Computed values

Mo4 Ta1 W3 (Pmmm), (100) in-plane biaxial strain of +1.5%, no out-of-plane cell relaxation; rev-vdW-DF2; mean density of states in a window of roughly ±0.2 eV centred on E$_F$: 0.549 states/eV per atom
Hg2Cd3S4Se (R3m), +1% biaxial strain in the (0001) plane; Stillinger-Weber (force field); E$_{strained}$ − E$_{unstrained}$: 1.928 meV/atom; average in-plane stress (tensile positive): 1.188 GPa
O6 Pb1 Re2 (P$\bar{3}$1m); r²SCAN (remark: without LO-TO splitting); top zone-centre optical mode: 671 cm^-1
Ta1 V4 (R$\bar{3}$m); PET-MAD-S 1.6 (machine-learned potential); frequency of the lowest Γ-point optical mode (negative values denote imaginary frequencies): 157.6 cm^-1
cubic CsK$_2$Sb; HSE06; theoretical electronic band gap: 1.60 eV; vs experimental value: band gap = 1.0 eV
Co1 Fe3 Pd2 (P4/mmm); PBEsol; aggregate shear-wave velocity V$_S$: 2.929 km s⁻¹; elastic Debye temperature θ$_D$: 420.9 K
Ca1 Li2 Na2 P2 (R$\bar{3}$m), lattice fixed to that of Na$_2$Li$_2$SrP$_2$; PBEsol; average nearest-neighbour interatomic distance: 2.753 Å; mean distance d$_{avg}$ of the 14 nearest atoms from the Ca site: 3.137 Å
Ag3VSSe3 (R3m); PBEsol+U; orientationally averaged effective hole mass (harmonic average): 0.654 m_0